Within PBE+U, tetragonal K₂MnAs₂O₇ [P-42₁m] is found to have a volume of 17.8 Å³ per atom.
Ba3ZrTi2O9 [Pmm2] (at 1.5 GPa) was studied in DFT (PBEsol), where its volume equals 13.3 Å³ per atom.